| Formula | Space group | Method | Formation energy [eV/atom] |
|---|---|---|---|
| trigonal Cs2ThF6 | P-31m, No. 162 | HSE06 | -3.67 |